Compound & Space group & Functional & Bulk modulus [GPa] \\
\hline
PtTi4O10 & #88 & r²SCAN & 187 \\
monoclinic tantalum trisulfide & #11 & r2SCAN+rVV10 & 48 \\